DFT results

YMgPt2Sb2 (space group P-4m2) / TPSS (remark: doubtful: it includes the strain energy of another functional's geometry) / energy of mixing ΔE_mix (reference states: MgPtSb and YPtSb, both in space group F-43m): 29.54 meV/atom